a freestanding (010)-oriented Hf0.5Zr0.5O2 thin film 4 cation layers thick, cut from the ferroelectric orthorhombic Pca2_1 phase ([001] polar axis, Hf and Zr on alternating atomic planes, H2O adsorbed on both surfaces at 2 per 27 Å² each) was studied in HSE06 on r²SCAN+rVV10 geometries (remark: not checked against measurements; sensitive to the arrangement of H; the k-mesh can miss a band edge), where its χ (bulk CBM, two-surface average) equals 2.08 eV. Within r²SCAN+rVV10, the reaction C4H12NSi* + H2O → C4H13NOSi + H* at a full inhibitor layer of bis(dimethylamino)dimethylsilane (bound by SiMe2(NMe2)2 + H* → SiC4H12N* + C2H7N; 3.1 per nm²) on amorphous Ta2O5 surface with an OH density of 4.7 nm⁻² (1.27 nm² surface unit cell) (remark: one patch of a glass that a learned potential made; the slab has a lower form) is found to have a d(H–O) of the new bond in the product of 0.96 Å. Within PBEsol, the band of the antisymmetric deformation of SiH3 bonded to Si (2 modes per cell) at the reacting site after the step SiH3Cl(g) → SiH3* + Cl* (at two bonded surface atoms (bare Si and bare Si)) on otherwise H-covered Si(110) (1.3 nm² cell) (remark: not checked against measurements; the product may have lower forms; rough, from few k-points) is found to have an infrared intensity per cell, sum of the two in-plane polarizations of 150 km/mol. Within HSE06, Se on N's site in free-standing monolayer h-BN (remark: the conduction band edge is a weakly bound state; such values missed their lab check) is found to have a (+/0) donor level below the conduction band of 2.57 eV and a (0/-) acceptor level below the conduction band of 1.17 eV.